crystal & system & theory & remark & ¹⁷O NMR quadrupolar coupling parameter C_Q [MHz] & η_Q \\
\hline
InGaZnO4 in a low-density amorphous state at 5.24 g/cm³ & O atom (neighbours Ga at 1.92 Å (which has 4 O), Ga at 1.94 Å (4 O), Zn at 2.00 Å (3 O), Zn at 2.34 Å (4 O); 2.68 Å from the defect) at an O vacancy (charge 0; the missing O was bonded to 2 In and 2 Zn; nearest metals In at 1.7 Å, Zn at 1.9 Å, In at 2.1 Å, Zn at 2.1 Å and Ga at 3.4 Å) & LAK on r²SCAN geometries & such values missed their lab check; a learned potential made the glass & 3.21 & 0.41 \\